First-principles data

m-HfO₂(001) between two Ti₃AlC(001) contacts, Al atom (bonded to 1 O at 1.87 Å and 7 Ti at 2.74 to 3.10 Å; 3.2 Å from the defect's centre; in the electrode's outer plane) at La on Ti's site (0.5 Å outside the electrode's outer plane) in a stack by LAK ΔSCF on r2SCAN geometries (remark: atoms' shifts narrowly missed their lab check; one small model of the interface; atoms move off their sites; the stack's own moments are left out) => Fermi-level-referenced Al 2p binding energy (calibrated with one measured line) 72.43 eV
metal-insulator-metal stack (amorphous HfO₂, TaN(001) electrodes, O excess of 4.8 atoms/nm²), added Al atom (bonded to 1 O at 1.78 Å and 4 N at 1.93 to 2.23 Å; in the electrode's outer plane) at Al on Ta's site (in the electrode's outer plane) in a stack by LAK ΔSCF on r2SCAN geometries (remark: atoms' shifts narrowly missed their lab check; one small model of the interface; the stack has a lower, rebuilt form; the oxide's binding energies are probably too high) => Fermi-level-referenced Al 2p binding energy (calibrated with one measured line) 74.81 eV